{"compound": "Li13ScHf5N12", "space_group": "P31m", "method": "DFT (r2SCAN)", "net magnetic moment [μB per atom]": 0.00}
{"compound": "triclinic Zn4Be3H4Te5", "space_group": "P1, triclinic", "method": "r²SCAN+rVV10", "net magnetic moment [μB per atom]": 0.00}
{"compound": "Sr2Nb3Ru8Sn5", "space_group": "I4/mmm", "method": "r²SCAN+rVV10", "net magnetic moment [μB per atom]": 0.00}
{"compound": "rhombohedral Ca4RuO6", "space_group": "R-3c, rhombohedral", "method": "DFT (r2SCAN)", "net magnetic moment [μB per atom]": 0.00}
{"compound": "Mg3W4Se8Br6", "space_group": "P312", "method": "r²SCAN+rVV10", "net magnetic moment [μB per atom]": 0.00}
{"compound": "triclinic Mg2TlSn2As5", "space_group": "P1, triclinic", "method": "DFT (r2SCAN)", "net magnetic moment [μB per atom]": 0.00}
{"compound": "cubic Gd3Cu2Al3O12", "space_group": "Ia-3d, cubic", "method": "r²SCAN+U", "remark": "the magnetic order is undecided", "net magnetic moment [μB per atom]": 0.00}
{"compound": "triclinic Fe2Cr4O15", "space_group": "P1, triclinic", "method": "r²SCAN+U+rVV10", "net magnetic moment [μB per atom]": 0.00}
{"compound": "CaUB4C4", "space_group": "P4/mnc", "method": "DFT (r2SCAN)", "net magnetic moment [μB per atom]": 0.00}
{"compound": "orthorhombic platinum monogermanide", "space_group": "Cmc2_1, orthorhombic", "method": "DFT (r2SCAN)", "net magnetic moment [μB per atom]": 0.00}
{"compound": "La3AlO", "space_group": "Pm-3m", "method": "r²SCAN+rVV10", "net magnetic moment [μB per atom]": 0.00}
{"compound": "K3NaO", "space_group": "Pm-3m", "method": "DFT (r2SCAN)", "net magnetic moment [μB per atom]": 0.00}
{"compound": "tetragonal Nb38WO40", "space_group": "P4, tetragonal", "method": "DFT (r2SCAN)", "net magnetic moment [μB per atom]": 0.00}
{"compound": "triclinic La7Sc8ThO24", "space_group": "P1, triclinic", "method": "DFT (r2SCAN)", "remark": "the magnetic order is undecided", "net magnetic moment [μB per atom]": 0.03}
{"compound": "cubic MnRu3Ga4", "space_group": "Im-3m, cubic", "method": "DFT (r2SCAN)", "net magnetic moment [μB per atom]": 0.00}
{"compound": "rhombohedral BiMg2Sb3I4", "space_group": "R3m, rhombohedral", "method": "HSE06+D3", "net magnetic moment [μB per atom]": 0.00}
{"compound": "monoclinic Ca7Ga16TeSe16S16", "space_group": "P2, monoclinic", "method": "r²SCANh", "net magnetic moment [μB per atom]": 0.00}
{"compound": "hexagonal Ti6Sn3C4", "space_group": "P-6m2, hexagonal", "method": "DFT (r2SCAN)", "net magnetic moment [μB per atom]": 0.00}
{"compound": "rock-salt cadmium sulfide", "space_group": "Fm-3m, cubic", "method": "r²SCAN+rVV10", "net magnetic moment [μB per atom]": 0.00}
{"compound": "KNa7(C2O4)4", "space_group": "P1", "method": "r²SCAN+rVV10", "net magnetic moment [μB per atom]": 0.00}
{"compound": "monoclinic Hf4Ta2TlB8Bi", "space_group": "C2/c, monoclinic", "method": "DFT (r2SCAN)", "net magnetic moment [μB per atom]": 0.00}
{"compound": "trigonal KNaTl2V2O7", "space_group": "P3, trigonal", "method": "DFT (r2SCAN)", "net magnetic moment [μB per atom]": 0.00}
{"compound": "tetragonal TiSn2O6", "space_group": "P4_2/mnm, tetragonal", "method": "DFT (r2SCAN)", "net magnetic moment [μB per atom]": 0.00}
{"compound": "tetragonal Co2Au4Al2Si", "space_group": "I4/mmm, tetragonal", "method": "DFT (r2SCAN)", "remark": "the magnetic order is undecided", "net magnetic moment [μB per atom]": 0.14}
{"compound": "tetragonal Hf2O2SeS", "space_group": "P4mm, tetragonal", "method": "r²SCAN+rVV10", "net magnetic moment [μB per atom]": 0.00}
{"compound": "tetragonal Sc2HfIr2Au2", "space_group": "I4/mmm, tetragonal", "method": "DFT (r2SCAN)", "net magnetic moment [μB per atom]": 0.00}
{"compound": "monoclinic SiTeO5", "space_group": "C2/c, monoclinic", "method": "DFT (r2SCAN)", "net magnetic moment [μB per atom]": 0.00}
{"compound": "rhombohedral NaTaSi2P4", "space_group": "R3m, rhombohedral", "method": "DFT (r2SCAN)", "net magnetic moment [μB per atom]": 0.00}
{"compound": "CaCo2O4", "space_group": "Pnma", "method": "r²SCAN+U", "net magnetic moment [μB per atom]": 0.00}
{"compound": "tetragonal lithium thiogallate", "space_group": "I-42d, tetragonal", "method": "r²SCAN+rVV10", "net magnetic moment [μB per atom]": 0.00}
{"compound": "orthorhombic K3TaO4", "space_group": "Pmn2_1, orthorhombic", "method": "DFT (r2SCAN)", "net magnetic moment [μB per atom]": 0.00}
{"compound": "AgScTe2", "space_group": "Fd-3m", "method": "DFT (r2SCAN)", "net magnetic moment [μB per atom]": 0.00}